{"compound": "near-interfacial O_i defect in an a-HfO2/a-In2O3 stack", "system": "z = 1.4 Å into a-In2O3 (z = 0 at interface 1), bonding neighbors: q = +2, 2 In + 1 O, and q = -2, 4 In", "method": "DFT-r2SCAN", "remark": "one site in one model; one charge is only metastable; the glass itself may hold the carrier; not converged with the cell's size; the same calculation in HSE06 missed its lab check", "0/-1 CTL referenced to the VBM of amorphous In2O3 [eV]": 1.23}